r2SCAN run on Ru3W5 [Pm, No. 6] finished: density of states within about 0.2 eV of the Fermi level = 0.794 states/eV per atom
PBEsol run on Zn2Cd3MgSe6 [P1, No. 1] finished: transverse speed of sound in a polycrystal = 1.899 km/s, elastic Debye temperature = 215.2 K, hole mass (harmonic mean over directions) = 0.222 m_e
HISS run on SnO [Pmn2_1, No. 31], +1.5% [100]/[010] shear strain finished: calculated smallest direct gap = 3.075 eV; vs experiment: unstrained SnO (P4/nmm): smallest direct gap = 2.27 eV
HSE12 run on AgAlTi2 [P4/mmm, No. 123] finished: elastic constant C11 = 154.0 GPa, elastic constant C12 = 114.2 GPa, elastic constant C13 = 92.39 GPa, elastic constant C33 = 206.6 GPa, elastic constant C44 = 84.21 GPa